| Formula | Symmetry | Theory | Remark | E_mix (ref. K2TaNbO6 and Na2TaNbO6, both P4mm) [meV atom⁻¹] |
|---|---|---|---|---|
| NbTaNaKO6 | Pmm2 | MACE-MPA-0 (machine-learned potential) | doubtful: the cell and its end members may not have kept one structure | 1.777 |